Simulation summary

one Mn atom on free-standing monolayer InSe with one Se vacancy in the upper face was studied in RPBE on r2SCAN+rVV10 geometries (remark: the same calculation in r2SCAN+rVV10 missed its lab check), where its E_ads at the most favorable site, referenced to the isolated atom, positive for binding equals 2.44 eV, its energy of the transition state for crossing the sheet, with the free atom as zero equals -0.81 eV, its ΔE at the most stable site, relative to an adatom on the defect-free sheet equals -2.09 eV and its energy difference between the penetration transition state and an adatom on the pristine sheet, positive if the transition state is higher equals -0.46 eV.
Within r2SCAN + SOC, orthorhombic LaRh (Cmcm) (r2SCAN-relaxed structure, a < c < b) is found to have a ballistic conductance per unit area across the (111) plane of 0.264 ×10¹⁵ S/m².
the pre-reaction complex of the gas-phase addition MoO₂Cl₂ + CH₃OH → MoO(CH₃O)(OH)Cl₂ (multiplicity = 1) was studied in r2SCAN-D4//ωB97X-D3(BJ) (remark: not checked against measurements), where its enthalpy at 298 K with respect to the infinitely separated reactants equals -44.4 kJ/mol.
B on C's site in C (Fd-3m) (neutral, 1 unpaired electron, 1e20 defects/cm³) was studied in HSE06 (partly with r2SCAN force constants) + T-matrix and Boltzmann transport (remark: the same calculation in r2SCAN missed its lab check; leaves out scattering by the defect's spin or reorientation; the change in the bonds probably reaches beyond the atoms calculated; rough, as its electronic state depends on the k-points; the force constants are rough), where its lattice contribution to the thermal conductivity at 200 K equals 2690 W/(m K), its lattice contribution to the thermal conductivity at 400 K equals 1040 W/(m K) and its lattice contribution to the thermal conductivity at 600 K equals 742 W/(m K).
A Ga atom (with a share of the trapped electrons; neighbours O at 1.86, 1.90 and 1.98 Å; nearest metal Ga at 2.36 Å; 3.91 Å from the defect) at an O vacancy holding one H (charge -1; as H on metal; the missing O was bonded to 3 Ga; nearest metals Ga at 1.6 Å, Ga at 1.9 Å, Ga at 2.4 Å, Ga at 3.2 Å and Ga at 3.5 Å) in amorphous Ga2O3 was studied in r2SCAN (remark: a learned potential made the glass; metals trap two of the electrons, and in HSE06 such forms are almost never as stable as charge +1), where its increase in s-electron count within the atomic sphere relative to the same atom without the defect equals 0.11.
An O atom (bonded to 2 In and 1 Ga at 1.89 to 2.10 Å) in amorphous oxide of In and Ga in the atomic ratio 1:1 (quenched sample no. 2, free of defects) was studied in r2SCAN (remark: such values missed their lab check; a learned potential made the glass), where its ¹⁷O quadrupole coupling C_Q (eQV_zz/h) equals 4.12 MHz and its asymmetry ηQ of the quadrupole coupling tensor equals 0.18.
Cu(acac) adsorbed on Al-terminated θ-CuAl2(001) (acac: acetylacetonate) was studied in rev-vdW-DF2 (remark: the surface itself rearranges), where its q_Bader(ads) equals -3.29 e, its work function change upon adsorption at one adsorbate per 1.46 nm² equals -0.23 eV and its highest unscaled harmonic adsorbate frequency ω_max equals 3070 cm⁻¹.
The removal of one surface atom as ZrCl4(g) on hydroxylated monoclinic ZrO2(-111), with 4.5 bridging OH per nm², after adsorbing 6.0 HCl per nm² (1.33 nm² cell) was studied in rev-vdW-DF2//r2SCAN+rVV10 (remark: not checked against measurements; a rebuilt layer, which a real surface needn't reach; an upper bound), where its lowest-energy removal cost among the sites examined, any ligands taken off the surface equals 4.75 eV.
The reaction HfI4 → HfI3* + I* at a full inhibitor layer of pyridine (bound by pyridine → C5H4N* + ½ H2; 4.7 per nm²) on bare W(110) slab (1.48 nm² surface unit cell) was studied in r2SCAN+rVV10 (remark: not checked against measurements; the inhibitors move aside, over an unknown barrier), where its reaction energy with the products still adsorbed, referenced to the separated reactants equals 0.04 eV.
Within LDA, polar orthorhombic (Pca21) ZrO2 with Gd on 3.12% of the cation sites and Ta on 3.12% of the cation sites (stress-free, one quasi-random Zr30GdTaO64 cell) is found to have a tr(ε^S)/3 (static, relative) of 24.8, a low-frequency dielectric constant along [100], the long axis, at constant strain of 21.5, a static relative permittivity εr along the b axis at constant strain of 27.1 and an ε33^S (static, polar axis c) of 25.8.
The etch step (*Ge)GeF3 + HF(g) + NH3(g) → *GeH + GeF4(g) + NH3(g) (HF breaking the last Ge-Ge back bond, with NH3 as the proton's relay; once the site has reacted with 2 HF) on Ge(110) with one H bonded to every outermost Ge atom (surface unit cell of 1.36 nm²) was studied in ωB97M-V//r2SCAN+rVV10 (remark: not checked against measurements), where its initial-state coadsorption energy E_coads for both molecules (negative values indicate binding) equals -0.95 eV, its energy change of reaction, separated reactants to products after desorption equals -0.32 eV, its reaction energy to the adsorbed products, referenced to the separated reactants, excluding desorption equals -0.80 eV and its desorption energy (E_des) of both product molecules equals 0.49 eV.
Within rev-vdW-DF2, adsorbed cyclo-C(C)CCCHCHCH on the (101̄5) surface of ruthenium is found to have a q_Bader(ads) of -1.25 e, a work function change upon adsorption at one adsorbate per 1.35 nm² of -0.41 eV and a highest unscaled harmonic adsorbate frequency ω_max of 3087 cm⁻¹.